When CuMg30ZnO32 (space group P4/mmm) is calculated with r2SCAN+U, the Cu 3d PDOS per atom integrated over occupied states is 9.2, the normalized first moment of the occupied Cu 3d projected density of states about the VBM is -3.61 eV, the Zn 3d PDOS per atom integrated over occupied states is 9.9, the normalized first moment of the occupied Zn 3d projected density of states about the VBM is -5.08 eV, the O 2p PDOS per atom integrated over occupied states is 5.5 and the normalized first moment of the occupied O 2p projected density of states about the VBM is -2.66 eV.